DFT results

With r2SCAN+rVV10, we obtain for the etch step F2(g) → F (on a further Si) + F (on the site's neighbour Si and the site's own Si), with the surface's Si-Si (the named bond) parted (the first reaction of F2 near the Si-Si back bond of (*Ge)(*Si)(*SiF)SiF; Ge in place of one of the site's Si neighbours) on fluorine-passivated Si(100)-2×1 surface with one fluorine atom on each dimer atom (1.18 nm² supercell) (remark: its k-points omit Γ, so the gap may be too wide) an E_HOMO − E_vac of the slab before reaction of -6.74 eV and an energy of the lowest unoccupied state of the initial slab, referenced to vacuum of -5.31 eV.
Calculations on the etch step (*Ge)3GeH + H2O(g) + NH3(g) → (*Ge)3Ge(OH) + H2(g) + NH3(g) (H2O replacing H, with NH3 as the proton's relay) on (111) surface of germanium with every outermost atom terminated by a single hydrogen atom (1.25 nm² supercell) with r2SCAN+rVV10 (remark: its k-points omit Γ, so the gap may be too wide) yield an E_HOMO − E_vac of the slab before reaction of -4.69 eV, an energy of the lowest unoccupied state of the initial slab, referenced to vacuum of -3.20 eV and a top of the slab's occupied states relative to vacuum at the end of the step, with any evolved gas removed of -4.76 eV.
With r2SCAN+rVV10, we obtain for the etch step (*O)3SiF + H2(g) → (*O)2SiHF + *OH (H2 breaking the Si-O back bond) on low-cristobalite SiO2(101) carrying 4.9 single silanol (≡Si–OH) sites per nm² (1.63 nm² supercell) an E_HOMO − E_vac of the slab before reaction of -8.21 eV, an energy of the lowest unoccupied state of the initial slab, referenced to vacuum of -1.53 eV and a Δμ_z per cell (TS − initial surface, z pointing out of the surface) of -0.03 e Å.
With HSE06//r2SCAN+rVV10, we obtain for hydroxylated α-Al2O3(0001), with 15.3 bridging OH per nm², after replacing 15.3 OH per nm² by F (1.37 nm² cell) a highest occupied state of the slab relative to the vacuum level of -9.91 eV and a conduction band minimum of the slab relative to vacuum of -3.60 eV.
Calculations on a full inhibitor layer of (dimethylamino)trimethylsilane (bound by SiMe3(NMe2) + H* → SiC3H9* + C2H7N) on amorphous WO3 with 4.1 OH per nm² (a model of tungsten's native oxide) (1.46 nm² cell, 2.7 molecules per nm²) with r2SCAN+rVV10 (remark: one patch of a glass that a learned potential made; sensitive to the site) yield a slab HOMO energy vs. vacuum of -6.74 eV and a conduction band minimum of the slab relative to vacuum of -4.07 eV.
Calculations on the etch step (*N)SiF3 + HF(g) → *NH + SiF4(g) (HF breaking the last Si-N back bond, with a neighbouring group of the surface as the proton's relay; once the site has reacted with 2 HF; the site also has a dative bond to *NH2) on a-Si3N4 with 4.3 NH2/nm² and 4.3 NH/nm² (attack on the 1.73 Å bond of Si, initially 1.61, 1.61 and 1.63 Å from its three F neighbours and 1.73 and 2.15 Å from its two N neighbours, 1.16 nm² slab cell) with r2SCAN+rVV10 (remark: its edge-sharing tetrahedra may be unusually reactive; one patch of a glass that a learned potential made; one site of one small amorphous model; the surface is metastable, as it has a lower form) yield a top of the slab's occupied states relative to vacuum at the end of the step, with any evolved gas removed of -4.64 eV, a slab LUMO energy vs. vacuum after reaction, with any gas-phase product removed of -0.78 eV and a change in outward dipole moment per cell after the reaction step and removal of any gaseous product, relative to the surface before the step of 0.18 e Å.
With r2SCAN+rVV10, we obtain for a neutral C atom on N's site in pristine (11-20) facet of AlN (1.07 nm² surface cell) (remark: its k-points omit Γ, so the gap may be too wide) a highest occupied level of the slab (with C in the top atomic layer, relative to vacuum) of -5.79 eV, a lowest unoccupied level of the slab (with C in the top atomic layer, relative to vacuum) of -3.88 eV, a highest occupied level of the slab (with C in the second atomic layer, relative to vacuum) of -5.79 eV and a lowest unoccupied level of the slab (with C in the second atomic layer, relative to vacuum) of -4.85 eV.
With r2SCAN+rVV10, we obtain for initially bare wurtzite-structure ZnO(10-10) in which each of 3.0 O per nm² has been replaced by 2 F (surface unit cell of 1.34 nm²) a highest occupied state of the slab relative to the vacuum level of -6.82 eV and a conduction band minimum of the slab relative to vacuum of -5.52 eV.
With r2SCAN+rVV10, we obtain for the reaction H2O(g) → OH* + H* (dissociative adsorption; OH goes to the Al rest atom and H to the Al adatom) at an adatom and the nearest rest atom (bare Al and bare Al) on clean AlN(0001)-(2×2) surface with Al adatoms (1.00 nm² surface cell) (remark: its k-points omit Γ, so the gap may be too wide) an E_HOMO − E_vac of the slab before the reaction step of -4.51 eV and an E_LUMO of the slab vs. vacuum (before the step) of -3.00 eV.
With r2SCAN+rVV10, we obtain for the etch step (*NH)(*O)SiF2 + HCl(g) → (*O)SiClF2···*NH2 (HCl adding across the Si-N back bond; once the site has reacted with 1 HF) on amorphous Si2N2O with surface concentrations [NH2] = 1.7 nm⁻², [OH] = 3.4 nm⁻² and [NH] = 3.4 nm⁻² (Si site with initial bond lengths Si–F 1.58 and 1.60 Å, Si–O 1.62 Å, Si–N 1.68 Å, 1.18 nm² cell) (remark: one patch of a glass that a learned potential made; one site of one small amorphous model; the surface is metastable, as it has a lower form) an E_HOMO − E_vac of the slab before reaction of -5.50 eV and an energy of the lowest unoccupied state of the initial slab, referenced to vacuum of -1.10 eV.
Calculations on a full inhibitor layer of ethanol (bound by EtOH + OH* → C2H5O* + H2O) on Cu native-oxide surrogate, Cu2O(100) with 5.6 bridging OH per square nanometer (5.6 molecules per nm² in a 1.43 nm² surface cell) with r2SCAN+rVV10 yield a slab HOMO energy vs. vacuum of -3.66 eV and a conduction band minimum of the slab relative to vacuum of -2.52 eV.
With r2SCAN+rVV10, we obtain for a neutral O atom on C's site in hydrogen-terminated 4H-SiC(000-1) surface (0.98 nm² surface cell) (remark: includes a rearrangement of the surface; its k-points omit Γ, so the gap may be too wide) a highest occupied level of the slab (with O in the fifth atomic layer, relative to vacuum) of -1.89 eV and a lowest unoccupied level of the slab (with O in the fifth atomic layer, relative to vacuum) of -0.95 eV.